[PBEsol] Au2Ba2Na2Se3Te [P1]: average volume per atom = 30 Å³/atom
[HSE06] MgSe4TeZn4 [Cm]: average volume per atom = 25 Å³/atom
[HSE06] BaCuInZn [R3m]: average volume per atom = 27 Å³/atom
[HSE06] La4O4Pb3Zr [I4mm]: formation energy per atom = -2.1 eV/atom
[PBEsol+DMFT] Fe7Ga [I4/mmm]: largest long-lived d-shell local moment in the paramagnetic state = 2.337 μB, max. instantaneous d moment = 2.624 μB
[LDA] Ba3La [Pm-3m]: average volume per atom = 44 Å³/atom
[Stillinger-Weber (force field)] CdHgSTe [R3m]: minimum optical phonon frequency ω_min at the Γ point (imaginary modes negative) = 32.69 1/cm
[optB88-vdW] LaPPt [I41md]: density of states within about 0.2 eV of the Fermi energy = 0.467 states/eV per atom